Computed values

| Crystal | Symmetry | Functional | Remark | B0 [GPa] |
|---|---|---|---|---|
| Ca2Pt3Ag | R-3m | HSE06 hybrid DFT | - | 116 |
| MgCdZn2S4 | P-42m | DFT (PBEsol) | - | 68 |
| PdNiSi4 | R-3m | PET-OMAD-S (machine-learned potential) | - | 136 |
| ZrTi3Co4Si4 | I4mm | SevenNet-0 (machine-learned potential) | doubtful: it relaxed to a cell whose proportions differ from the given one's by over 8% | 143 |
| Hf2BC | Amm2 | HSE06 hybrid DFT | - | 217 |
| SrAu4ZnIn | I-4m2 | DFT (PBEsol) | - | 97 |
| Mg4InGaAs2N8 | Pm | DFT (PBEsol) | - | 143 |
| FrAgHgS2 | I-4m2 | PET-MAD-S 1.6+D3(BJ) (machine-learned potential) | - | 32 |
| TiHfAu | P4/nmm | DFT (PBEsol) | - | 131 |
| Cs3AuCl2 | I4/mmm | rev-vdW-DF2 | - | 12 |
| BeCdSeTe | I212121 | DFT (PBEsol) | - | 56 |
| Mg4ZnCdS6 | C2/m | MACE-MPA-0 (machine-learned potential) | - | 70 |
| HgHfI6 | R-3 | DFT (PBEsol) | - | 20 |
| Sr2CdO2Br2 | C2/m | DFT (PBEsol) | - | 44 |
| LaBiAl2O6 | R3 | DFT (PBEsol) | - | 172 |
| Mg4AuSn | I422 | HSE06 hybrid DFT | - | 53 |
| CsKSb2STe2Se | P1 | PET-MAD-S 1.6 (machine-learned potential) | - | 11 |
| Zr4TiHfN6 | P3m1 | DFT (PBEsol) | - | 272 |
| ZrAl3 | R-3m | PET-OMAD-S (machine-learned potential) | - | 95 |
| InGaAlN3 | Cm | PET-OMAD-S+D3(BJ) (machine-learned potential) | - | 174 |
| Ga3AsSb2 | P3m1 | PET-OMAD-S (machine-learned potential) | - | 53 |
| YZrSb | P4/nmm | PET-MAD-S 1.6 (machine-learned potential) | - | 73 |
| NaScOsH6 | F-43m | PET-MAD-S 1.6 (machine-learned potential) | - | 80 |
| Nb4AlC2P | P-6m2 | DFT (PBEsol) | - | 203 |